PBEsol on HSE06 geometries predicts that a substitutional manganese impurity at the lanthanum site (MnLa) in hexagonal lanthanum oxide [P3̄m1] (charge 0, spin 2, about C1 symmetry, nucleus: La with 7 O at 2.35 to 2.73 Å, 3.38 Å from the atom with the most spin, mean of 2 alike) (remark: hardly checked against measurements for such a metal; the isotropic part lacks core polarization) has an isotropic ¹³⁹La hyperfine coupling a of 5.69 MHz and an axial ¹³⁹La hyperfine coupling b (A∥ = a + 2b) of 0.69 MHz.